First-principles data

Calculations on a top Ga atom (originally bonded to 3 F and 2 O) carrying 2 C2H5 (the surface has 2 F fewer) on fluorinated β-Ga2O3(010) with 11.6 F/nm² (in-plane supercell area: 1.37 nm2) with r2SCAN+rVV10 (remark: a state may be metastable; the surface is metastable, as it has a lower form) yield a Ga Bader charge of 1.47 e, a total net charge on the ligands (Bader) of -0.59 e, a Ga atom outward displacement of 2.23 angstrom, a shortest gallium–surface bond length of 2.04 angstrom and a number of surface bonds retained by the Ga atom of 2.